Compound & Symmetry & Case & lab value & Method & Result \\
\hline
LiAlH$_{4}$ (LAH) & Pbcn, No. 60 & - & LiAlH4 (P21/c): cohesive energy = 1472.7 kJ/mol, or 2.5439 eV per atom (standard enthalpy of atomisation at 298 K); LiAlH4 (phase not stated): density = 0.917 g/cm³ (298 K, monoclinic) & r2SCAN meta-GGA & density 1.31 g/cm³; energy above competing phases 37 meV/atom; cohesive energy 2.61 eV/atom \\
Ca3HfO5 & P-1 & no spin & - & r2SCAN meta-GGA & density 4.90 g/cm³; cohesive energy 6.35 eV/atom \\